First-principles data

When orthorhombic ordered TlCl0.5I0.5 (space group Amm2, orthorhombic) is calculated with rev-vdW-DF2, the mass per unit volume is 6.681 g cm⁻³, the mean NN distance is 3.140 Å, the a is 5.031 Å, the unit cell dimension b is 4.517 Å, the unit cell dimension c is 12.49 Å and the avg. 1NN shell distance (Tl site) is 3.496 Å.
We ran DFT (PBE) on In2CN (space group P4/mmm) and found that its mass per unit volume is 7.827 g cm⁻³, its mean NN distance is 2.382 Å, its a is 3.368 Å, its unit cell dimension c is 4.780 Å and its mean In-site bond distance (CN = 6) is 2.385 Å.
When rhombohedral GaSbPAs (space group R3m, rhombohedral) is calculated with r2SCAN meta-GGA, the mass per unit volume is 4.306 g cm⁻³, the mean NN distance is 2.492 Å, the a is 3.872 Å, the unit cell dimension c is 26.50 Å and the mean Sb-site bond distance (CN = 4) is 2.978 Å.
We ran DFT (PBE) on tetragonal BaMn2As2 (space group I4/mmm, tetragonal) (alternating spin-up and spin-down (110) planes) and found that its mass per unit volume is 5.790 g cm⁻³ and its mean NN distance is 2.702 Å.
We ran DFT (PBEsol) on W and found that its mass per unit volume is 19.41 g cm⁻³, its mean NN distance is 2.734 Å, its a is 3.157 Å and its mean W-site bond distance (CN = 8) is 2.734 Å. When it is measured, the density is 19.35 g/cm³ (A2) and a = 3.16 Å (powder, Debye-Scherrer X-ray diffraction).
We ran DFT (PBEsol) on tetragonal CuW (space group P4/mmm, tetragonal) and found that its mass per unit volume is 15.14 g cm⁻³, its mean NN distance is 2.620 Å, its a is 2.620 Å, its unit cell dimension c is 3.953 Å and its mean Cu-site bond distance (CN = 8) is 2.664 Å.
When orthorhombic IrPtSi2 (space group Pmc2_1, orthorhombic) is calculated with DFT (PBE), the mass per unit volume is 12.34 g cm⁻³, the mean NN distance is 2.420 Å, the a is 3.572 Å, the unit cell dimension b is 6.084 Å, the unit cell dimension c is 5.491 Å and the mean Pt-site bond distance (CN = 10) is 2.694 Å.
When LiZnN (space group F-43m) (+0.8% biaxial strain in the (110) plane) is calculated with DFT (PBEsol), the mass per unit volume is 4.939 g cm⁻³, the mean NN distance is 2.103 Å, the shortest N–neighbor distance in the first coordination shell is 2.103 Å, the longest N bond length in the first coordination shell is 2.122 Å and the strain along the (110) plane normal is -0.431 %. In the lab, unstrained LiZnN (antifluorite type, F-43m) shows a density of 4.61 g/cm³.
When CuAlAsI (space group R3m) is calculated with PBE+D3(BJ), the mass per unit volume is 5.404 g cm⁻³, the mean NN distance is 2.503 Å, the a is 3.841 Å, the unit cell dimension c is 21.10 Å and the mean I-site bond distance (CN = 3) is 2.855 Å.
When trigonal ordered Ge0.625Sn0.375 (space group P3m1, trigonal) is calculated with DFT (PBE), the mass per unit volume is 5.261 g cm⁻³, the mean NN distance is 2.583 Å, the a is 4.309 Å, the unit cell dimension c is 14.12 Å and the mean Sn-site bond distance (CN = 4) is 2.695 Å.
When AgSbOS (space group P3m1) is calculated with DFT (PBEsol), the mass per unit volume is 6.127 g cm⁻³, the mean NN distance is 2.285 Å, the a is 3.779 Å, the unit cell dimension c is 18.25 Å and the avg. 1NN shell distance (S site) is 2.441 Å.
We ran DFT (PBEsol) on tetragonal SiC (space group I-4m2, tetragonal) and found that its mass per unit volume is 3.162 g cm⁻³, its mean NN distance is 1.811 Å, its a is 2.952 Å, its unit cell dimension c is 24.16 Å and its avg. 1NN shell distance (Si site) is 1.857 Å. Experiment gives SiC (moissanite, hexagonal, Z = 6, P63mc) a density of 3.218 g/cm³.
We ran DFT (PBE) on monoclinic B4Al4N5P3 (space group Pm, monoclinic) and found that its mass per unit volume is 3.226 g cm⁻³, its mean NN distance is 1.783 Å, its a is 4.102 Å, its unit cell dimension b is 2.736 Å, its unit cell dimension c is 14.40 Å and its β angle of the conventional unit cell is 90.86 degrees.
When tetragonal TaAlN (space group P4/nmm, tetragonal) is calculated with DFT (PBE), the mass per unit volume is 9.202 g cm⁻³, the mean NN distance is 2.321 Å, the a is 2.950 Å, the unit cell dimension c is 9.204 Å and the avg. 1NN shell distance (Al site) is 2.657 Å.
When cubic InRu (space group Pm-3m, cubic) is calculated with DFT (PBEsol), the mass per unit volume is 11.06 g cm⁻³, the mean NN distance is 2.761 Å, the a is 3.188 Å and the mean Ru-site bond distance (CN = 8) is 2.761 Å.
We ran DFT (PBEsol) on Cd3ZnS4 (space group P-43m) (+1% biaxial strain in the (001) plane) and found that its mass per unit volume is 4.722 g cm⁻³, its mean NN distance is 2.411 Å, its shortest Zn–neighbor distance in the first coordination shell is 2.345 Å, its longest Zn bond length in the first coordination shell is 2.345 Å and its strain along the (001) plane normal is -1.428 %.